c-In2O3
functional: SOGGA11
E_f: -1.2 eV per atom
observed: formation enthalpy -925.79 kJ/mol (cubic, 298.15 K)

Ta5W4Ru (space group P4/mmm)
functional: SevenNet-0 (machine-learned potential)
E_f: -0.2 eV per atom

HfNiGe (space group #216)
functional: DFT (LDA)
remark: doubtful: it includes the strain energy of another functional's geometry
E_f: -0.8 eV per atom

ordered PbSe0.5Te0.5 (space group #31)
functional: DFT-HSE06
E_f: -0.5 eV per atom